Calculated properties

Task: estimate the RPBE on rescaled r2SCAN geometries result for the V_Nb–H complex in NbN (niobium nitride) (No. 187) (H with 2 Nb and 4 N neighbors, including Nb vacancy formation, chemical potentials from gaseous H2 for H and the pure element for Nb) (remark: not checked against measurements).
Answer: heat of solution without zero-point correction 3.24 eV and solution energy with zero-point vibrational energy (ZPVE) evaluated at the r2SCAN level 3.36 eV

Q: What does PBEsol on r2SCAN geometries give for Al on the Ta site in TaC (tantalum carbide) (No. 225) (remark: not checked against measurements)?
A: The dissolution energy of Al with elemental bulk Al and Ta as reference states is 1.74 eV.

Q: What does PBEsol on r2SCAN geometries give for an Sr atom dissolved interstitially in amorphous Si3N4 (net charge +2, Fermi energy at midgap, cell average over ground-state sites) (remark: not checked against measurements; a learned potential made the glass; the guest binds to a flaw of the glass in some cells)?
A: The solution energy relative to bulk Sr is -1.40 eV and the solution energy relative to a free Sr atom is -3.21 eV.

Task: estimate the optB86b-vdW on r2SCAN geometries result for Co on Ta's site in Ta (Im-3m) (remark: not checked against measurements).
Answer: solution energy of Co relative to bulk Co 0.04 eV

Task: estimate the PBEsol on r2SCAN geometries result for Co on the N site in HfN (hafnium nitride) (No. 225) (element-rich limits at μ_i = μ_i(pure element) or where a vacancy formation energy reaches zero, other compounds neglected) (remark: not checked against measurements).
Answer: solution energy of Co under Hf-rich conditions, relative to bulk Co 1.90 eV and solution energy of Co under N-rich conditions, relative to bulk Co 3.80 eV

Q: What does r2SCAN+rVV10 on rescaled r2SCAN geometries give for the V_Mo–O complex in Mo3Al (No. 223) (O coordinated by 1 Al and 3 Mo, vacancy formation energy included, O from H2O releasing H2, removed Mo referenced to elemental Mo) (remark: not checked against measurements)?
A: The heat of solution without zero-point correction is 3.58 eV and the solution energy with zero-point vibrational energy (ZPVE) evaluated at the r2SCAN level is 3.35 eV.

Q: What does PBEsol on r2SCAN geometries give for an extra Be atom in amorphous W2N (relaxed from the largest voids, mean over sites) (remark: not checked against measurements; a learned potential made the glass; the glass settled further at some sites)?
A: The solution energy relative to bulk Be is -0.57 eV.

Q: What does optB86b-vdW on r2SCAN geometries give for a Co interstitial defect in Mo2C (dimolybdenum carbide) (No. 60) (remark: not checked against measurements)?
A: The solution energy of Co relative to bulk Co is 3.20 eV.

Task: estimate the r2SCAN+rVV10 result for one CH4 molecule in OSG (SiCOH) with one methyl group per three Si atoms (modeled as Si30C10O55H30) (lowest-energy site in one cell, centered 3.07 Å from the nearest atom of the pristine glass, shortest H–H contact 2.87 Å) (remark: not checked against measurements; the glass is a bond-switching model).
Answer: binding energy of the dissolved species in the host (free gas as zero, negative if bound) -0.32 eV and E_sol(with ZPE) − E_sol(without ZPE) 0.03 eV

Q: What does DFT (r2SCAN) give for an K atom dissolved interstitially in amorphous WO3 (net charge +1, Fermi energy at midgap, cell average over ground-state sites) (remark: not checked against measurements; a learned potential made the glass)?
A: The solution energy relative to bulk K is -5.11 eV and the solution energy relative to a free K atom is -5.95 eV.

Q: What does DFT (r2SCAN) give for an extra Bi atom in organosilicate glass (SiCOH) with one methyl group to each Si (charge +1, Fermi level at mid-gap, mean over cells' lowest sites) (remark: not checked against measurements; the glass is a bond-switching model)?
A: The solution energy relative to bulk Bi is 3.11 eV and the solution energy relative to a free Bi atom is 0.83 eV.

Q: What does DD-PBE0 on r2SCAN geometries give for an Mo atom dissolved interstitially in amorphous AlN (charge state 0, averaged over the lowest-energy site in each cell) (remark: not checked against measurements; a learned potential made the glass)?
A: The solution energy relative to a free Mo atom is -2.04 eV.

Q: What does r2SCAN+rVV10 give for one N2 molecule in amorphous SiO2 structure of typical density obtained via bond-switching moves (at the minimum-energy site of one simulation cell, centre 3.13 Å from the closest atom of the guest-free glass, closest contact N···O = 3.05 Å) (remark: not checked against measurements; the glass is a bond-switching model)?
A: The binding energy of the dissolved species in the host (free gas as zero, negative if bound) is -0.28 eV and the E_sol(with ZPE) − E_sol(without ZPE) is 0.02 eV.

Task: estimate the HSE06 on r2SCAN geometries result for an added Ba atom in a-SiCN:H (H content 39 at.%) (net charge +1, Fermi energy at midgap, cell average over ground-state sites) (remark: not checked against measurements; the glass is a bond-switching model; charge or spin leaves the guest in some cells; the glass settled further in some cells).
Answer: solution energy relative to a free Ba atom -1.75 eV

Task: estimate the DFT (r2SCAN) result for an Ba atom dissolved interstitially in amorphous InGaZnO4 (net charge +2, Fermi energy at midgap, cell average over ground-state sites) (remark: not checked against measurements; a learned potential made the glass).
Answer: solution energy relative to bulk Ba -5.61 eV and solution energy relative to a free Ba atom -7.63 eV

Task: estimate the r2SCAN+rVV10 result for one Cl2 molecule in P-doped silica glass (PSG, atomic P/Si = 1/8, Si32P4O74 supercell) (at the minimum-energy site of one simulation cell, centre 3.14 Å from the closest atom of the guest-free glass, closest contact Cl···O = 2.94 Å) (remark: not checked against measurements; the glass is a bond-switching model).
Answer: binding energy of the dissolved species in the host (free gas as zero, negative if bound) -0.50 eV and E_sol(with ZPE) − E_sol(without ZPE) 0.02 eV